With r2SCAN+D3(BJ)-ATM, we obtain for a neutral V(As) center (site 1 of 4) in Ga₂NAs [Cm] (32-atom cell) (remark: doubtful) an average DOS within approximately ±0.4 eV of the Fermi level of 0.109 states/eV per atom.
Calculations on a Zr(W) center (site 3 of 4) in W₄MoN₅ [Amm2] (25% Zr) with DFT (PBEsol) yield an average DOS within approximately ±0.4 eV of the Fermi level of 0.405 states/eV per atom.
With rev-vdW-DF2, we obtain for a Zn(Cu) center in TiPtCuAl₃ [Amm2] (16.7% Zn) an average DOS within approximately ±0.4 eV of the Fermi level of 0.480 states/eV per atom.
With DFT (r2SCAN), we obtain for Ti₃Ta₂NbC₆ [C2/m] an average DOS within approximately ±0.4 eV of the Fermi level of 0.296 states/eV per atom.
With DFT (PBEsol), we obtain for fcc Pb (remark: doubtful) an average DOS within approximately ±0.4 eV of the Fermi level of 0.489 states/eV per atom.
Calculations on SnSi₄CGe₄ [Cm] with r2SCAN+rVV10 yield an average DOS within approximately ±0.4 eV of the Fermi level of 0.099 states/eV per atom.
With DFT (PBEsol), we obtain for In substituting for Si (next to 1 Nb, 9 Si, 1 Ta and 3 W) in TaNbWSi6 [P2] (1 in 24) an average DOS within approximately ±0.4 eV of the Fermi level of 0.309 states/eV per atom.
Calculations on half-Heusler MgCuSn with PBE+D3(BJ) (remark: doubtful) yield an average DOS within approximately ±0.4 eV of the Fermi level of 0.353 states/eV per atom.
Calculations on TiMo3Se3Te5 [P3m1] with DFT (r2SCAN) yield an average DOS within approximately ±0.4 eV of the Fermi level of 0.267 states/eV per atom.
Calculations on a neutral V(Al) center (site 4 of 4) in Ti₂NbAl₉ [P1̄] (24-atom cell) with DFT (PBE) (remark: doubtful: it relaxed to a cell whose proportions differ from the given one's by over 8%) yield an average DOS within approximately ±0.4 eV of the Fermi level of 0.533 states/eV per atom.
With DFT (r2SCAN), we obtain for a Pt(Pd) center in PdAu₂In₃ [Cmmm] (1 in 6) an average DOS within approximately ±0.4 eV of the Fermi level of 0.348 states/eV per atom.
Calculations on a neutral V(Sb) center in Pd₂InSb [P4/mmm] (32-atom cell) with DFT (PBEsol) yield an average DOS within approximately ±0.4 eV of the Fermi level of 0.398 states/eV per atom.
With WC, we obtain for PtIn2 [Fm-3m] an average DOS within approximately ±0.4 eV of the Fermi level of 0.383 states/eV per atom.
Calculations on a neutral Mo(W) center in TaWMo₂N₄ [P3m1] (32-atom cell) with DFT (PBEsol) yield an average DOS within approximately ±0.4 eV of the Fermi level of 0.679 states/eV per atom.
With DFT (LDA), we obtain for TiMoSe₄ [P6̄m2] an average DOS within approximately ±0.4 eV of the Fermi level of 0.282 states/eV per atom.
Calculations on a Sb(Sn) center (next to 3 Si and 1 Sn) in SiSn [P3m1] (1 in 12) with DFT (PBEsol) yield an average DOS within approximately ±0.4 eV of the Fermi level of 0.252 states/eV per atom.
With DFT (PBEsol), we obtain for Ga substituting for Si (next to 3 C and 1 Ge) in Si3CGe2 [P3m1] (under +2.25% of biaxial strain in the (0001) plane (on the ordered crystal's own axes), 8.33% Ga) an average DOS within approximately ±0.4 eV of the Fermi level of 0.123 states/eV per atom.
With optB88-vdW, we obtain for a Cl(Se) center (site 3 of 3) in a sheet of Ta₂PdSe₆ (8.33% Cl) (remark: doubtful) an average DOS within approximately ±0.4 eV of the Fermi level of 0.211 states/eV per atom.
With DFT (r2SCAN), we obtain for the (11-20) surface of α-NiS [P63/mmc] (6.8 Å film) an average DOS within approximately ±0.4 eV of the Fermi level of 0.952 states/eV per atom.
With DFT (r2SCAN), we obtain for a neutral V(Cu) center in Li₄AgCuBi₂ [R3m] (32-atom cell) an average DOS within approximately ±0.4 eV of the Fermi level of 0.093 states/eV per atom.
Calculations on MgInAl₂Si₂ [Pmn2₁] with DFT (PBE) yield an average DOS within approximately ±0.4 eV of the Fermi level of 0.324 states/eV per atom.
With rSCAN, we obtain for an Au(Cu) center in NiCuAl₂ [P4/mmm] (25% Au) (remark: doubtful: the average over energy may be far from the value at the Fermi level itself, and can even change the other way) an average DOS within approximately ±0.4 eV of the Fermi level of 0.232 states/eV per atom.
With DFT (PBEsol), we obtain for Pt₃PdGeSi₃ [Pm] an average DOS within approximately ±0.4 eV of the Fermi level of 0.253 states/eV per atom, a Hill shear modulus of 69.97 GPa, an aggregate Young's modulus Y (VRH) of 186.0 GPa and a Voigt-Reuss-Hill Poisson ratio ν_VRH of 0.329.
With DFT (r2SCAN), we obtain for TaMoSe₂Te₂ [P3m1] (under +1.2% of biaxial strain in the (0001) plane) an average DOS within approximately ±0.4 eV of the Fermi level of 0.376 states/eV per atom.
With DFT (r2SCAN), we obtain for a neutral Ti(V) center (6-fold site) in TiV₃O₈ [Cm] (36-atom cell) an average DOS within approximately ±0.4 eV of the Fermi level of 0.233 states/eV per atom, a spin polarization near the Fermi level of 99.51 %, a total spin moment per cell of 8 μB and a largest local spin magnetic moment μ_spin of 1.036 μB.
With DFT (LDA), we obtain for a Si(Sb) center (site 2 of 2) in In₄NSb₃ [Amm2] (8.33% Si) an average DOS within approximately ±0.4 eV of the Fermi level of 0.334 states/eV per atom.
Calculations on Ge₁₁C [P3m1] with DFT (r2SCAN) yield an average DOS within approximately ±0.4 eV of the Fermi level of 0.097 states/eV per atom.
Calculations on N substituting for B in AlB2-type YB2 [P6/mmm] (under -1% of biaxial strain in the (0001) plane, 1 in 16) with DFT (PBE) yield an average DOS within approximately ±0.4 eV of the Fermi level of 0.301 states/eV per atom.
With DFT (PBE), we obtain for a neutral V(Nb) center in Nb₂CN [R3̄m] (28-atom cell) an average DOS within approximately ±0.4 eV of the Fermi level of 0.335 states/eV per atom.
With DFT (PBE), we obtain for L12 Ag3Au [Pm-3m] an average DOS within approximately ±0.4 eV of the Fermi level of 0.281 states/eV per atom, a Hill shear modulus of 28.30 GPa, an aggregate Young's modulus Y (VRH) of 77.78 GPa, an enthalpy of mixing ΔH_mix with respect to pure Fm3̄m silver and Fm3̄m gold of -45.17 meV atom⁻¹, a Voigt-Reuss-Hill Poisson ratio ν_VRH of 0.374 and a polycrystalline longitudinal elastic wave velocity vl of 3.402 km s⁻¹.
With WC, we obtain for a Cd(Pd) center (next to 3 Au, 2 In, 3 Pd and 3 Sn) in Pd₂AuInSn [P3m1] (1 in 12) an average DOS within approximately ±0.4 eV of the Fermi level of 0.377 states/eV per atom.
Calculations on an Au(Ir) center in IrCoSi₄ [R3̄m] (1 in 4) with r2SCAN+rVV10 yield an average DOS within approximately ±0.4 eV of the Fermi level of 0.257 states/eV per atom.